{"formula": "FeNi3B4", "sg": "Pm", "case": "neutral Fe vacancy, 32-atom cell", "xc": "DFT (r2SCAN)", "mean density of states in a window of roughly ±0.4 eV centred on E_F [states/eV per atom]": 0.322, "degree of spin polarisation around E_F [%]": -4.70, "net spin magnetization integrated over the cell [Bohr magnetons]": 4.004, "largest atomic spin magnetic moment [Bohr magnetons]": 1.629}
{"formula": "TiSi (titanium monosilicide)", "sg": "No. 65", "case": "neutral H interstitial (H_i), simulation box of 32 atoms", "xc": "DFT (r2SCAN)", "mean density of states in a window of roughly ±0.4 eV centred on E_F [states/eV per atom]": 0.519}